Computed values

K3La2AcS6 (space group C2/m) by r2SCAN+rVV10 → computed direct band gap 3.12 eV, computed electronic band gap E_g with SOC included 2.97 eV
V3CoRu2 (space group P4/mmm) by r2SCAN → magnetization M 0.41 Bohr magnetons per atom
K3InV2Cl9 (space group P-3m1) by r2SCAN+U+rVV10 → cell volume per atom 28.0 Å^3/atom
SrCaSn (space group P4/nmm) by r2SCAN shifted to the HSE06 gap → computed excess of the optical onset over the energy gap 0.38 eV, direct-transition absorption onset at α = 10 × 10⁴ cm⁻¹ 1.34 eV, absorption coefficient at 589 nm from direct transitions 46 per μm, photovoltaic efficiency limit of a 0.5 μm film from direct optical transitions 15.0 %
RbKTl2I8 (space group I-4) by r2SCAN+rVV10 → per-atom electron population of the occupied Rb(4p) states 6.0, mean energy of the filled rubidium 4p states measured from the valence band edge -9.82 eV, per-atom electron population of the occupied K(3p) states 6.0, mean energy of the filled potassium 3p states measured from the valence band edge -12.91 eV, per-atom electron population of the occupied Tl(6s) states 1.3, mean energy of the filled thallium 6s states measured from the valence band edge -6.04 eV
TbZn3 (space group Pnma) by r2SCAN → absorption cross section per unit volume of a small sphere in water from 400 to 700 nm 14 μm²/μm³, absorption cross section per unit volume of a small sphere in water from 700 to 1350 nm 4.9 μm²/μm³
Zr4BiAs2P (space group P-6m2) by r2SCAN → reflectivity (450 nm) 45 %, reflectivity (550 nm) 51 %, reflectivity (633 nm) 55 %, reflectivity (650 nm) 56 %
KFeUS3 (space group Cmcm) by r2SCAN → mean Bader effective charge Q_B of K 0.84 e, mean Bader effective charge Q_B of Fe 0.78 e, mean Bader effective charge Q_B of U 1.96 e, mean Bader effective charge Q_B of S -1.19 e
Tl2PdBrCl3 (space group Amm2) by r2SCAN+rVV10 → energy offset between the first and second valence bands 0.58 eV
full-Heusler Fe2ZrSi by r2SCAN → computed VBM–CBM gap 0.78 eV
FeCrTeO6 (space group P4_2nm) by r2SCAN+U → electron effective mass m* 2.70 mₑ
La2CuPtO6 (space group P2_1/m) by r2SCAN+U → magnetization M 0.00 Bohr magnetons per atom
CsUSeS (space group R3m) by r2SCAN+rVV10 → N(E_F) including spin-orbit coupling 0.14 per eV per atom
β-Ta3Ge by r2SCAN → mean Bader effective charge Q_B of Ta 0.50 e, mean Bader effective charge Q_B of Ge -1.51 e
TiCrSb (space group Pnma) by r2SCAN → cell volume per atom 18.3 Å^3/atom
Er5Sb3 (space group P6_3/mcm) by r2SCAN+rVV10 → K_0 77 GPa